DFT results

Compound; Space group; System; Theory; Remark; Isotropic ⁹¹Zr HFCC [MHz]
monoclinic zirconium dioxide; P2_1/c; selenium at the oxygen position (SeO), charge -1, spin 1/2, on the O site with 3 Zr at a mean 2.09 Å, about C1 symmetry, nucleus: Zr with 7 O at 2.04 to 2.34 Å and 1 Se at 3.42 Å, 4.03 Å from the atom with the most spin; DD-PBE0 on HSE06 geometries; "hardly checked against measurements for such a metal; much of the isotropic part may be the PAW potential's error; the isotropic part is numerically unsure by about 3 MHz; the orbital term is left out, and may be large; the isotropic part lacks core polarization"; 3.51